Formula & Symmetry & Functional & Result \\
\hline
Al2SiTe & I-42d & Boltzmann equation in r²SCAN & lattice thermal conductivity anisotropy ratio κ_max/κ_min at room temperature (BTE, r2SCAN) 1.10; minimum over directions of the lattice thermal conductivity κl at room temperature from r2SCAN Boltzmann transport 14.77 W/m-K; r2SCAN average phonon linewidth-to-frequency ratio at room temperature 0.7 %; orientation-averaged phonon thermal conductivity at room temperature from r²SCAN Boltzmann transport calculations 15.78 W/m-K \\
AgAlSiSe₄ & I-4, #82 & Boltzmann equation in r²SCAN+rVV10 & lattice thermal conductivity anisotropy ratio κ_max/κ_min at room temperature (BTE, r2SCAN) 1.01; minimum over directions of the lattice thermal conductivity κl at room temperature from r2SCAN Boltzmann transport 1.89 W/m-K; mode-averaged phonon linewidth normalized by frequency at room temperature in r2SCAN with van der Waals corrections 2.5 %; orientation-averaged phonon thermal conductivity at room temperature from r²SCAN Boltzmann transport calculations 1.91 W/m-K \\